When AlCdPSe in R3m, rhombohedral is calculated with PBEsol (remark: without LO-TO splitting), the highest zone-center phonon is 403 cm⁻¹.